DFT results

## gaseous SF4Cl⁺, singlet, cation of: chlorotetrafluorosulfur
ωB97X-D3(BJ) results
largest F-S-F angle: 177 degrees